{"formula": "Cu₂CaSr₃Sb₂", "sg": "P4̄m2", "xc": "DFT-r2SCAN", "bulk modulus B0 [GPa]": 39}
{"formula": "Ir₃Sc₄", "sg": "R3̄m", "xc": "DFT-PBEsol", "bulk modulus B0 [GPa]": 139}
{"formula": "Au₂RhSc", "sg": "I4/mmm", "xc": "DFT-PBEsol", "bulk modulus B0 [GPa]": 173}
{"formula": "Mn₂YB₂", "sg": "I4/mmm", "xc": "PET-OMat-S (machine-learned potential)", "bulk modulus B0 [GPa]": 84}
{"formula": "BaLi₂SiSTe₃", "sg": "Cm", "xc": "PET-OMat-S (machine-learned potential)", "bulk modulus B0 [GPa]": 26}
{"formula": "FeRu3P4", "sg": "C2", "xc": "DFT-PBEsol", "bulk modulus B0 [GPa]": 221}
{"formula": "HfV8MoW2", "sg": "P3m1", "xc": "PET-OMat-S (machine-learned potential)", "bulk modulus B0 [GPa]": 194}
{"formula": "BaSbAsP", "sg": "Cm", "xc": "PET-OMAD-S (machine-learned potential)", "bulk modulus B0 [GPa]": 36}
{"formula": "Sr2AcYO4I2", "sg": "Amm2", "xc": "DFT-PBEsol", "bulk modulus B0 [GPa]": 39}
{"formula": "BaInTeO6", "sg": "P312", "xc": "MACE-MPA-0 (machine-learned potential)", "bulk modulus B0 [GPa]": 64}
{"formula": "NiCo₂Fe", "sg": "R3m", "xc": "PET-OMat-S (machine-learned potential)", "bulk modulus B0 [GPa]": 171}
{"formula": "Cd₃Se₂S", "sg": "F222", "xc": "DFT-r2SCAN", "bulk modulus B0 [GPa]": 55}
{"formula": "YHf2Rh3", "sg": "P4/mmm", "xc": "PET-OMat-S (machine-learned potential)", "bulk modulus B0 [GPa]": 138}
{"formula": "SnY₄SbSeS", "sg": "P2/m", "xc": "PET-OMat-S (machine-learned potential)", "bulk modulus B0 [GPa]": 64}
{"formula": "Ni₃CoMn₄", "sg": "Fmm2", "xc": "MEAM (force field)", "remark": "not the ground state", "bulk modulus B0 [GPa]": 161}
{"formula": "ScFrSe₂", "sg": "P6₃/mmc", "xc": "DFT-PBEsol", "bulk modulus B0 [GPa]": 42}
{"formula": "InZn₂La₄", "sg": "R3̄m", "xc": "SevenNet-0 (machine-learned potential)", "bulk modulus B0 [GPa]": 35}
{"formula": "FePd2Cu", "sg": "I4/mmm", "xc": "PET-OMat-S (machine-learned potential)", "bulk modulus B0 [GPa]": 156}
{"formula": "AuK₂Cs₃As₂", "sg": "R3̄m", "xc": "DFT-PBEsol", "bulk modulus B0 [GPa]": 19}
{"formula": "LuY₆LaSi₈", "sg": "Cm", "xc": "PET-OMat-S (machine-learned potential)", "bulk modulus B0 [GPa]": 84}
{"formula": "Au₃InAg₁₂", "sg": "Fmm2", "xc": "MACE-MPA-0 (machine-learned potential)", "bulk modulus B0 [GPa]": 82}
{"formula": "Ni₄TiMg₃", "sg": "P4/mmm", "xc": "PET-OMat-S (machine-learned potential)", "bulk modulus B0 [GPa]": 97}
{"formula": "HgMgS₂", "sg": "Pmc2₁", "xc": "SevenNet-0+D3(BJ) (machine-learned potential)", "bulk modulus B0 [GPa]": 56}
{"formula": "Y2Ga3Al3", "sg": "R-3m", "xc": "DFT-PBEsol", "bulk modulus B0 [GPa]": 75}
{"formula": "Sr₂SiO₄", "sg": "Fddd", "xc": "DFT-PBEsol", "bulk modulus B0 [GPa]": 91}
{"formula": "Hg₃Pb₃SeTeS₄", "sg": "Cm", "xc": "PET-OMAD-S (machine-learned potential)", "bulk modulus B0 [GPa]": 32}
{"formula": "Ga₃AlLa₃", "sg": "Imm2", "xc": "DFT-r2SCAN", "bulk modulus B0 [GPa]": 55}
{"formula": "ZrS₂I₂", "sg": "P1̄", "xc": "PET-OMAD-S+D3(BJ) (machine-learned potential)", "bulk modulus B0 [GPa]": 22}
{"formula": "InZnScLa", "sg": "P4₂/mmc", "xc": "HISS", "bulk modulus B0 [GPa]": 59}
{"formula": "HfSr₆O₈", "sg": "Fm3̄m", "xc": "MACE-MPA-0 (machine-learned potential)", "bulk modulus B0 [GPa]": 81}
{"formula": "Al₃BNP₃", "sg": "Cm", "xc": "DFT-PBEsol", "bulk modulus B0 [GPa]": 106}
{"formula": "NbV2C2", "sg": "R-3m", "xc": "DFT-r2SCAN", "bulk modulus B0 [GPa]": 244}